At the GGA-PBEsol level, Ag1 Li1 S1 [F-43m] shows a lowest Γ-point phonon frequency excluding acoustic modes (imaginary reported as negative) of 151.8 cm-1.
According to PET-OMat-S (machine-learned potential), C1 N1 Nb1 Ta1 [Pmma] has a lowest Γ-point phonon frequency excluding acoustic modes (imaginary reported as negative) of 128.5 cm-1.